When In-site Ca in bixbyite In2O3 (charge 0, spin 1/2, on the In site with 6 O at a mean 2.18 Å, about C1 symmetry, nucleus: In with 6 O at 2.13 to 2.20 Å, 2.16 Å from the atom with the most spin) is calculated with PBEsol on HSE06 geometries (remark: a lower, rearranged state exists), the quadrupole coupling eQVzz/h of ¹¹⁵In is -83.9 MHz and the net spin on the atom (in its Voronoi cell) is -0.006 electrons.